DFT results

Calculations on a single gas-phase pair of neutral Hf and Pt atoms (lowest electronic state found, head-on collision, vs. center-of-mass energy) with scalar-relativistic Hartree-Fock (remark: not checked against measurements; lacks spin-orbit coupling, which matters here) yield a distance of closest approach at 1 eV of 1.896 Å, a distance of closest approach at 3 eV of 1.829 Å, a distance of closest approach at 10 eV of 1.672 Å, a distance of closest approach at 30 eV of 1.462 Å and a distance of closest approach at 100 eV of 1.214 Å.
With r2SCAN, we obtain for a suspended (0001)-oriented film, 1.43 nm in thickness, of molybdenum monophosphide in No. 187 (conduction along [11-20] at 300 K, 9 layers of atoms, each face ending in molybdenum) (remark: not checked against measurements) a width-normalised ballistic conductance for a chemical potential shift of -0.2 eV of 12.9 G₀/nm, a width-normalised ballistic conductance for a chemical potential shift of -0.1 eV of 11.0 G₀/nm, a width-normalised ballistic conductance for a chemical potential shift of +0.1 eV of 9.11 G₀/nm and a width-normalised ballistic conductance for a chemical potential shift of +0.2 eV of 10.1 G₀/nm.
With HSE06 ΔSCF on r²SCAN+rVV10 geometries, we obtain for a Br atom (bonded to Hf; one of 4 alike) of intact adsorbed HfBr4 on amorphous Si3N4 with 4.3 NH2 and 4.3 NH per nm² (coverage 0.86 per nm²) (remark: not checked against measurements; one small patch, and a learned potential made the glass; the surface is metastable, as it has a lower form; at best metastable, as a reacted form is lower) a Br 3d5/2 BE shift (reference: Br attached to Hf in HfBr4 vapor) of -3.56 eV.
Calculations on the gas-phase silylation Ti(N(CH3)2)2Cl2 + SiH4 → Ti(N(CH3)2)2(SiH3)Cl + HCl with ωB97X-D3(BJ) yield a reacting Ti-Cl bond length in reactant 1 of 2.23 Å, a Mayer bond order of the reacting Ti-Cl bond in the first reactant of 1.03, a net charge on the Ti atom in reactant 1 by Hirshfeld partitioning of 0.45 e, a bond distance d(H–Si) (reactant 2, reacting bond) of 1.48 Å and a Mayer bond order of the reacting H-Si bond in the second reactant of 0.96.
With ωB97M-V//ωB97X-D3(BJ), we obtain for gaseous HfCl(NH2) (name: amidochlorohafnium) (remark: not checked against measurements; the spin-orbit correction may lower a closed shell slightly too much) a vertical ionization potential of 7.39 eV, an adiabatic ionization energy (AIE) of 6.99 eV, a VEA of 0.50 eV and an adiabatic electron affinity (AEA) of 0.65 eV.
With HSE06, we obtain for pentaniobium trisilicide in No. 140 (structure optimized with r2SCAN) an average Fermi velocity of 5.81 ×10⁵ m/s.
Calculations on the reaction Al* + 3 F* + 2 Al(CH3)3(g) → Al vacancy + 3 AlF(CH3)2(g) at a top Al atom (originally bonded to 3 F and 3 O) on fluorinated α-Al2O3(0001), with 10.2 F per nm² (in a rebuilt form of the surface, 1.37 nm² cell) with r²SCAN+rVV10 (remark: this method missed its lab check on which materials etch; the starting site has a lower form; the surface has many rebuilt forms, and lower ones may exist) yield a ΔE_rxn per atom removed (overall reaction) of 4.19 eV.
Calculations on SiH3(NiPr2) on a Si(100)-(2×1) slab whose dimer atoms each carry one F (coverage 0.85 × 10¹⁴ cm⁻², molecular state) with r²SCAN+rVV10 (remark: at best metastable, as a reacted form is lower in r2SCAN+rVV10) yield an adsorbate net charge from Bader analysis of 0.10 e and a change in vacuum level on adsorption of -0.65 eV.
Calculations on the Mg interstitial (Mg_i) in wurtzite aluminium nitride in No. 186 (BTE-RTA, T = 300 K, q = +2, n_def = 1e20 cm⁻³, carrier-phonon scattering not included) with HSE06 (partly with r²SCAN force constants) + T-matrix and Boltzmann transport (remark: the same calculation in r2SCAN missed its lab check on dopants that give free carriers; the defect's scattering is probably a little low) yield a ν at 50% cumulative κL of 3.3 THz and a phonon mean free path at 50% cumulative thermal conductivity of 640 nm.
Calculations on the polar Pca2₁ phase of ZrO2 with 6.25 cat.% Sc and compensating vacancies on 1.56% of O sites (biaxially strained (-3%) (111) film, one Zr30Sc2O63 special quasi-random supercell, monodomain state, direction 1 the long axis and direction 3 the polar axis, with P measured from fluorite) with LDA (remark: not checked against measurements) yield a piezoelectric constant e33 of -2.89 C/m2, a piezoelectric constant e31 of -0.11 C/m2, a piezoelectric constant e32 of -2.19 C/m2, a piezoelectric constant e15 of 0.05 C/m2 and a piezoelectric constant e24 of 0.89 C/m2.
With ωB97M-V/SMD//B3LYP-D4, we obtain for the first intermediate in the aqueous cleavage of the Si-Si bond of SiH2(OH)-SiH(SiH3)2 (a cluster model of silicon) by HF (3 further explicit waters, etchant at 1 mol/L, associative path; at this point: adduct) a Wiberg bond index (WBI) for the Si-Si bond to the departing group of 0.90, a partial charge on the central Si from IAO population analysis of 0.99 e, a charge of the departing Si atom in the intrinsic atomic orbital basis of -0.05 e and a Si–F Wiberg index for the newly created bond of 0.35.
With r²SCAN+rVV10, we obtain for α-PbO2-type TiO2 with 1 Sc and 1 P both substituting for Ti per 8 formula units (most stable of the configurations tested, unstressed) (remark: this method missed its lab check; the α-PbO2-type cell is partly reconstructed; these methods wrongly put other TiO2 phases below rutile; the α-PbO2-type cell's phonons weren't tested) a total energy referenced to the rutile polymorph of -79.0 meV per formula unit.
Calculations on the aqueous oxidation of the Ge-Ge bond of Ge(SiH3)2(OH)-GeH3 (a cluster model of SiGe) by HO2⁻ (microsolvated by 3 additional waters, 1 mol/L etchant, concerted oxidation) with B3LYP-D4/C-PCM (remark: this method missed its lab check; ωB97M-V's barriers for Ge and SiGe are far above those from measured etch rates) yield a ΔG at 25 °C from the lower to the upper of the two points defining the ωB97M-V barrier of 70.7 kJ mol⁻¹.
Calculations on the gas-phase reaction Ba(guan)2 → Ba(guan) + guan (guan: N,N'-diisopropyl-2-dimethylamidoguanidinato) with a collision-limit estimate on ωB97M-V//PBE0-D3(BJ) (remark: not checked against measurements) yield a log10(k∞,max/s⁻¹) at 200 °C of -22.7, a log10(k∞,max/s⁻¹) at 300 °C of -15.1 and a log10(k∞,max/s⁻¹) at 400 °C of -9.7.
Calculations on Heusler SnNi2Sc (structure optimized with r2SCAN) with r²SCAN + Boltzmann transport with a constant mean free path (remark: not checked against measurements) yield a [ρ(B) − ρ(0)]/ρ(0) (orbital, B ⊥ J, mean of three axes, Bλ = 100 T nm) of 1.4 %, a [ρ(B) − ρ(0)]/ρ(0) (orbital, B ⊥ J, mean of three axes, Bλ = 1000 T nm) of 34 %, an ordinary (orbital) longitudinal magnetoresistance averaged over three axes at a field–mean-free-path product of 100 T nm of 0.79 % and an ordinary (orbital) longitudinal magnetoresistance averaged over three axes at a field–mean-free-path product of 1000 T nm of 15 %.
Calculations on MoO(NH3)Cl4* → MoO(HCl)(NH2)Cl3* on the Mo/N-terminated β-Mo2N(001) surface with r²SCAN+rVV10//rev-vdW-DF2 (remark: the same calculation in rev-vdW-DF2 missed its lab check; the top lies below the separated reactants or products) yield an energy barrier for the surface reaction from the adsorbed initial state of 1.68 eV.